{"formula": "alpha-quartz SiO2", "sg": "P3221", "case": "Hf on Si's site", "xc": "DD-RSH-CAM", "remark": "spin-orbit coupling matters here, and is left out; less sure for a partly filled d or f shell; a charge may not be stable; the host's gap may be too wide", "(0/+) defect level above the top of the valence band [eV]": 1.98, "(0/+) defect level below the bottom of the conduction band [eV]": 8.95}
{"formula": "the reaction (CH3)2NNH2* → N(CH3)2* + NH2* on Rh(111)", "xc": "harmonic transition-state theory on RPBE//rev-vdW-DF2", "log₁₀ of the forward rate constant kf (s⁻¹) at 200 °C": 10.8, "log₁₀ of the forward rate constant kf (s⁻¹) at 300 °C": 11.2, "log₁₀ of the forward rate constant kf (s⁻¹) at 400 °C": 11.6, "log10 of the site-normalized backward rate constant in s⁻¹ at unit coverages, 300 °C": 1.9, "base-10 logarithm of the reactive sticking coefficient at 300 °C": -4.1}
{"formula": "Si-site Cu at the coincidence heterointerface of CoSi2(111) (Si termination) with TaN(0001) (WC prototype, Ta termination)", "case": "1 solute per 0.86 nm², 7:12 surface unit cell match, twist angle 10.9°, TaN strain -2.2% and -2.2%", "xc": "r²SCAN", "remark": "this method missed its lab check; an idealized interface, with no sites tried inside the TaN; the conductor would break within itself first", "Δ(2γ_int) per solute atom in the Rice-Wang model, solute on the CoSi2 fracture surface (negative = embrittling) [eV]": 0.45, "ΔW_sep/A, solute on the CoSi2 fracture surface [J/m²]": 0.08}
{"formula": "bare Mo(110)", "case": "reaction [CH3O3S]* + MoCl5 → Cl* + [CH3O3S]MoCl4* at a full inhibitor layer of methanesulfonic acid (bound by MeSO3H → CH3SO3* + ½ H2; 5.9 per nm²), 1.54 nm² cell", "xc": "r2SCAN+rVV10", "remark": "not checked against measurements; from a constrained structure, not a true saddle; includes a rearrangement of the surface; the top may be a constrained point on the way into the layer", "transition-state energy relative to the separated reactants [eV]": -0.50}